First-principles data

PBE predicts that a (0001) film of Zn (about 7 Å thick, with Ag for the outermost Zn) (remark: doubtful) has an electronic DOS in a window of about ±0.2 eV centered on the Fermi energy of 0.252 states/eV per atom.
PBE gives LiPd2Sb(110) surface (space group Fm-3m, no. 225) (4.5 Å film) an electronic DOS in a window of about ±0.2 eV centered on the Fermi energy of 0.491 states/eV per atom.
PBE predicts that the (001) surface of IrO2 (space group P42/mnm) (7.9 Å film) has an electronic DOS in a window of about ±0.2 eV centered on the Fermi energy of 0.852 states/eV per atom.
PBE predicts that NbO4V(100) surface (space group I-4m2, no. 119) (7.7 Å film) has an electronic DOS in a window of about ±0.2 eV centered on the Fermi energy of 0.489 states/eV per atom, a spin polarization near the Fermi level of 89.30 % and a largest atomic spin magnetic moment of 1.765 μB.
PBEsol gives the (100) surface of Ca2Au2Pb (space group P4/mbm) (11.9 Å film) (remark: doubtful) an electronic DOS in a window of about ±0.2 eV centered on the Fermi energy of 0.496 states/eV per atom.
WC predicts that AgAl (space group P-3m1, no. 164) (remark: doubtful) has an electronic DOS in a window of about ±0.2 eV centered on the Fermi energy of 0.321 states/eV per atom and an average electron speed at the Fermi level of 7.111 10⁵ m/s.
r2SCAN gives the (11-20) surface of SrGaAl2Si (space group P-3m1) (4.2 Å film) an electronic DOS in a window of about ±0.2 eV centered on the Fermi energy of 0.776 states/eV per atom.
r2SCAN predicts that the (101) surface of NiIn2 (space group I4/mcm) (10.5 Å film) (remark: doubtful) has an electronic DOS in a window of about ±0.2 eV centered on the Fermi energy of 0.578 states/eV per atom.
PBE predicts that a (110) thin film of Ni2Ta (about 11 Å thick, with Ti for the outermost Ni) has an electronic DOS in a window of about ±0.2 eV centered on the Fermi energy of 1.245 states/eV per atom.
PBE gives O4TaW(010) surface (space group Cmmm, no. 65) (7.1 Å film) an electronic DOS in a window of about ±0.2 eV centered on the Fermi energy of 0.451 states/eV per atom.
PBE gives the (100) surface of CoB (space group Pnma) (5.1 Å film) (remark: doubtful) an electronic DOS in a window of about ±0.2 eV centered on the Fermi energy of 0.771 states/eV per atom.
PBE+D3(BJ) gives a freestanding sheet of PTe2TiZr (space group C2/m, no. 12) (1 layer) an electronic DOS in a window of about ±0.2 eV centered on the Fermi energy of 0.483 states/eV per atom.